First-principles data

Formula & Symmetry & System & Functional & Remark & Isotropic ⁵³Cr hyperfine coupling a [MHz] & Axial ⁵³Cr hyperfine coupling b (A∥ = a + 2b) [MHz] \\
\hline
diamond cubic Si & Fd$\bar{3}$m, No. 227 & Au–Cr defect pair ($\mathrm{Au_{Si}}$–$\mathrm{Cr_{i}}$), charge 0, spin 3/2, about C3v symmetry, nucleus: Cr with 9 Si at 2.51 to 2.75 Å and 1 Au at 2.61 Å, part of the defect and with the most spin & PBEsol on HSE06 geometries & transition-metal guests' couplings missed their lab check; may be spin-contaminated; sensitive to the k-mesh; the orbital term is left out, and may be large & 4.99 & 2.23 \\